Simulation summary

MACE-MPA-0 (machine-learned potential) run on LuTiSeO6 (space group P312) finished: energy of formation = -2.38 eV/atom
DFT-r2SCAN run on Pb3Zr2S7 (space group I4/mmm) (remark: doubtful: it includes the strain energy of another functional's geometry) finished: energy of formation = -1.05 eV/atom
DFT-PBEsol run on ordered HgSe₀.₂₅Te₀.₇₅ (space group P3m1, trigonal) finished: energy of formation = -0.14 eV/atom
SevenNet-l3i5 (machine-learned potential) run on NbLiO₃ (space group Pna2₁, orthorhombic) finished: energy of formation = -2.45 eV/atom; vs experiment: NbLiO3 (hexagonal, R3c): formation enthalpy -1365.2 kJ/mol (298 K)
DFT-PBE run on NiSi (space group P6₃/mmc, hexagonal), wurtzite input cell finished: energy of formation = -0.02 eV/atom; vs experiment: NiSi (Pnma): formation enthalpy -20.6 kcal/mol, or -0.447 eV/atom (298 K)
rev-vdW-DF2 run on Sn3Ge3N8 (space group R3) (remark: doubtful: it includes the strain energy of another functional's geometry) finished: energy of formation = 0.19 eV/atom
DFT (LDA) run on Ta₂O₅ (space group I4/mmm, tetragonal) (remark: doubtful: it includes the strain energy of another functional's geometry) finished: energy of formation = -2.95 eV/atom; vs experiment: Ta2O5 (phase not stated): formation enthalpy -2062 kJ/mol
DFT-r2SCAN run on fluorite-type LuH₂ (space group Fm3̄m, cubic) finished: energy of formation = -0.77 eV/atom; vs experiment: formation enthalpy -208 kJ/mol, or -0.719 eV/atom
DFT-PBEsol run on half-Heusler FeNiSb (remark: not the ground state) finished: energy of formation = 0.05 eV/atom
PBE+U run on Ga₂Cr₃InO₉ (space group Cmcm, orthorhombic) finished: energy of formation = -2.05 eV/atom
DFT (LDA) run on Sn₃VS₄Se₄ (space group P3̄m1, trigonal) (remark: doubtful: it includes the strain energy of another functional's geometry) finished: energy of formation = -0.47 eV/atom
PET-OMAD-S (machine-learned potential) run on B₄Sb₃P (space group P4̄3m, cubic) finished: energy of formation = 0.24 eV/atom
rSCAN run on Fe₄InAgO₈ (space group F4̄3m, cubic) (remark: not the ground state; doubtful: it includes the strain energy of another functional's geometry) finished: energy of formation = -1.44 eV/atom
optB88-vdW run on SnPbC₂ (space group P4̄m2, tetragonal) finished: energy of formation = 1.07 eV/atom
DFT-PBE run on NbTi₂Hf₃N₆ (space group Amm2, orthorhombic) finished: energy of formation = -1.58 eV/atom
DFT-PBE run on Ga₂Co₃La₅ (space group I2₁3, cubic) finished: energy of formation = -0.32 eV/atom
DFT-PBEsol run on ordered W₀.₅Mo₀.₅Co₃ (space group P6̄m2, hexagonal) finished: energy of formation = -0.12 eV/atom
TPSS run on Pd5NiGe3 (space group Amm2) finished: energy of formation = -0.53 eV/atom
AM05 run on CuCo₆W₃Nb₃ (space group Cm, monoclinic) (remark: doubtful: it includes the strain energy of another functional's geometry) finished: energy of formation = -0.11 eV/atom
PBE+U run on Mg₃B₂VO₈ (space group Pmc2₁, orthorhombic) finished: energy of formation = -2.93 eV/atom
RPBE run on ordered Ba₀.₅Sr₀.₅ZrO₃ (space group Pmm2, orthorhombic) (remark: doubtful: it includes the strain energy of another functional's geometry) finished: energy of formation = -3.08 eV/atom
PET-MAD-S 1.6 (machine-learned potential) run on ordered Cd₀.₆₂₅Zn₀.₃₇₅S₀.₈₇₅Se₀.₁₂₅ (space group R3m, rhombohedral) finished: energy of formation = -0.86 eV/atom
DFT-PBE run on Bi₂CuAgNi₄ (space group Pm, monoclinic) finished: energy of formation = 0.24 eV/atom
DFT (LDA) run on B₈NAs₄Sb₃ (space group P3m1, trigonal) finished: energy of formation = 0.30 eV/atom